DFT results

Task: estimate the r²SCAN+rVV10 result for the (010) surface of Ta2W2Mo in Cm (9.0 Å film).
Answer: N(E) within ~0.2 eV of EF 0.728 states/eV per atom

Task: estimate the DFT (PBE) result for WMoN₂(112̄0) surface in P3m1 (d_slab = 4.4 Å).
Answer: N(E) within ~0.2 eV of EF 0.418 states/eV per atom

Q: What does DFT (PBEsol) give for FePdSi₄(112̄0) surface in R3̄m (d_slab = 5.6 Å)?
A: The N(E) within ~0.2 eV of EF is 0.428 states/eV per atom.

Task: estimate the DFT (PBEsol) result for SrZn₂N₂(110) surface in P2/m (d_slab = 5.1 Å).
Answer: N(E) within ~0.2 eV of EF 0.063 states/eV per atom

Q: What does DFT (PBEsol) give for TiMoPt₂Ni₂ in Cm?
A: The N(E) within ~0.2 eV of EF is 0.679 states/eV per atom.

Q: What does DFT (LDA) give for TaW₃Si₈(010) surface in Cmmm (d_slab = 11.8 Å)?
A: The N(E) within ~0.2 eV of EF is 0.432 states/eV per atom.

Q: What does DFT (LDA) give for rocksalt titanium nitride(001) surface (d_slab = 4.2 Å)?
A: The N(E) within ~0.2 eV of EF is 0.537 states/eV per atom.

Q: What does DFT (LDA) give for CuBi₂(101) surface in I4/mcm (d_slab = 4.4 Å) (remark: doubtful)?
A: The N(E) within ~0.2 eV of EF is 0.290 states/eV per atom.